La-doped t-ZrO2 (P42/nmc) with 6.25% cation substitution, 1.56% charge-compensating and 3.12% uncompensated O vacancies per O site, unstressed, disorder represented by a single Zr30La2O61 quasirandom cell | r²SCAN+rVV10 | average Bader charge per O atom: -1.35 e